Simulation summary

europium orthotantalate in No. 88 by DFT (r2SCAN) (remark: the magnetic order is undecided) → lead of parallel spins over the best other order 0.0 meV per magnetic atom
BO5Ti2 in No. 15 by DFT (PBE) → lead of parallel spins over the best other order 4 meV per magnetic atom